Simulation summary

formula & case & method & remark & W 4f7/2 core-level binding energy (CLBE, Fermi-level reference, aligned to one measured peak) [eV] & ΔE$_{B}$(W 4f7/2) relative to the substrate line [eV] & W 4f7/2 XPS shift due to initial-state effects, measured from the substrate's own peak [eV] & W 4f7/2 core-level shift from the substrate line (final-state part only) [eV] \\
\hline
pristine tungsten (110) substrate & surface W atom (bonded to 10 W, and to C and Ru of the adsorbate; 0.1 Å above the adsorbate-free surface's top heavy atom) beside intact adsorbed RuCp2, coverage 0.88 per nm² & r²SCAN ΔSCF on r²SCAN+rVV10 geometries & its lab check passed, but had no case like this; partly dissociated, with a bond stretched by over 18% & 31.32 & -0.07 & 0.10 & -0.17 \\